Compound & Space group & System & Theory & Remark & Result \\
\hline
MAX-phase V2GaC & - & substitutional nickel impurity at the gallium site, site fraction 1/8 & DFT-HSE06 & - & substitution energy 0.9 eV \\
Al5BN3As3 & P3m1, #156 & substitutional selenium impurity at the arsenic site (site 3 of 3), site fraction 1/12 & mBEEF & doubtful: it includes the strain energy of another functional's geometry & substitution energy -0.1 eV \\
Cu2ZnSnSeTe3 & Cm, #8 & (010) surface, film 8.5 angstroms in thickness & DFT (LDA) & - & ionisation energy 4.8 eV \\
Fe3Ge & Pm-3m & (311) surface, 5.4 Å film & PBEsol+DMFT & - & calculated electronic band gap 0.0 eV \\
Ni5Al & P-62m, #189 & (10-10) surface, film 7.4 angstroms in thickness & r2SCAN+rVV10 & doubtful: it includes the strain energy of another functional's geometry & surface energy 2.9 J m-2 \\
D019 WIr3 & - & (10-10) surface, film 9.5 angstroms in thickness & DFT (LDA) & doubtful: it includes the strain energy of another functional's geometry & surface energy 3.8 J m-2 \\
bismuth oxytelluride & I4/mmm, #139 & substitutional beryllium impurity at the bismuth site, site fraction 1/10 & DFT-r2SCAN & - & length of lattice vector a 3.908 Å; c-axis lattice parameter 13.15 Å; average distance from the dopant site to its 4 nearest neighbors 1.765 Å; ΔV_atom/V_atom -1.294 % \\
palladium monoselenide & P42/mmc, #131 & substitutional arsenic impurity at the selenium site, As doping level: 6.25% & DFT-PBEsol & - & density of states N(E) averaged over approximately E_F ± 0.4 eV 0.504 states/eV per atom \\
CsTlO2 & R-3m, #166 & (11-20) surface, film 7.1 angstroms in thickness & MACE-MPA-0+D3(BJ) (machine-learned potential) & - & surface energy 0.4 J m-2 \\
LaRh3Ga2 & P6/mmm, #191 & - & DFT-r2SCAN & - & length of lattice vector a 5.641 Å; c-axis lattice parameter 3.807 Å \\
Ga2Ti2O7 & P21/c, #14 & neutral gallium-on-titanium antisite defect, 44-atom cell, μ_i = μ_i(pure element) & DFT-r2SCAN & doubtful: it includes the strain energy of another functional's geometry & defect formation enthalpy ΔH_f 6.0 eV \\
beta-gallium monosulfide & - & substitutional chromium impurity at the gallium site, site fraction 1/16 & DFT (LDA) & - & total magnetization of the cell 3 μ_B; max. atomic spin moment m_s 2.637 μ_B \\
IrSbAs & P21/c, #14 & (001) surface, film 5.9 angstroms in thickness & DFT (LDA) & - & workfunction 4.8 eV \\
Ge3Te4 & C2/m, #12 & (001) surface, film 12.4 angstroms in thickness & DFT-PBEsol & - & surface energy 0.2 J m-2 \\
NiCu4Al2 & R3m, #160 & - & DFT-r2SCAN & - & density of states N(E) averaged over approximately E_F ± 0.2 eV 0.374 states/eV per atom \\
Tl2PtCl5Br & I4mm, #107 & neutral interstitial hydrogen atom, 36-atom cell, μ_i = μ_i(pure element) & SevenNet-l3i5 (machine-learned potential) & - & defect formation enthalpy ΔH_f 0.2 eV \\
RuFe2Al3 & P4/mmm, #123 & (110) surface, film 4.1 angstroms in thickness & DFT-PBEsol & - & density of states N(E) averaged over approximately E_F ± 0.2 eV 0.944 states/eV per atom; spin polarisation in the vicinity of the Fermi level -26.00 %; max. atomic spin moment m_s 2.158 μ_B \\
Hf2SSe3 & P21/m, #11 & two-dimensional crystal, 1L & r2SCAN+D3(BJ) & - & CBM depth below vacuum 4.9 eV \\
CsAgRuBr6 & P312 & - & DFT-PBEsol & - & net magnetization 0.2 Bohr magnetons per atom \\
Sn4GeS4Se6 & P3m1 & Bi substituting for Sn (site 2 of 4), 1 in 12 & LAK & - & calculated energy of the lowest unoccupied state relative to the highest occupied state 0.000 eV \\
Co4InSn4Pb3 & Amm2 & - & SevenNet-l3i5 (machine-learned potential) & - & B_0 84 GPa \\
Hf3Se2 & I4/mmm, #139 & two-dimensional crystal, 1L & MS0 & doubtful: the average over energy may be far from the value at the Fermi level itself, and can even change the other way & density of states N(E) averaged over approximately E_F ± 0.2 eV 0.285 states/eV per atom \\
Lu2Si2O7 & C2/m & Rh substituting for Si, 16.7% Rh & DFT-PBEsol & - & total magnetization of the cell 1 μ_B; max. atomic spin moment m_s 0.462 μ_B \\
V4W3Mn & P4/mmm, #123 & (110) surface, film 10.6 angstroms in thickness & DFT-PBEsol & - & density of states N(E) averaged over approximately E_F ± 0.2 eV 0.832 states/eV per atom \\
Ta8Rh & I4/mmm & (100) surface, 9.7 Å film & DFT-PBEsol & - & workfunction 4.0 eV \\
LaNiSnSi & Cmcm, #63 & (001) surface, film 8.6 angstroms in thickness & SOGGA & doubtful: it includes the strain energy of another functional's geometry & surface energy 1.3 J m-2 \\
Y2Pd6B & R-3m, #166 & (0001) surface, film 18.5 angstroms in thickness & HSE12s & - & workfunction 4.3 eV \\
Ga5N4As & R3m, #160 & substitutional phosphorus impurity at the nitrogen site (site 2 of 4), site fraction 1/16 & HSE03 & - & density of states N(E) averaged over approximately E_F ± 0.4 eV 0.062 states/eV per atom \\
Ga4Te2SeS & - & neutral gallium vacancy (site 5 of 8) in a sheet, supercell size: 32 atoms & PBEsol+D3 & doubtful & CBM depth below vacuum 5.2 eV \\
FeBi2SnO6 & P21/c, #14 & (010) surface, film 12.0 angstroms in thickness & DFT-PBEsol & - & surface energy 0.7 J m-2 \\
ScPoBr & Pmmn & - & BEEF-vdW & without LO-TO splitting & maximum zone-center phonon frequency (no LO-TO splitting) 235 cm⁻¹ \\
Cu2ZnIn2SeS4 & Cm, #8 & - & AM05 & doubtful: it includes the strain energy of another functional's geometry & energy relative to the composition-weighted average of Cu2ZnIn2Se5 and Cu2ZnIn2S5 in their Cm forms 8.232 meV atom⁻¹ \\